Compound & Space group & Case & Theory & Remark & Electron affinity [eV] \\
\hline
ZnSnS2 & - & In_Sn in a sheet, doped with 11.1% indium & GGA-PBE & doubtful & 5.4 \\
antifluorite Li2S & Fm-3m & (111) surface, 6.6 Å film & HSE06@PBE & - & 1.0 \\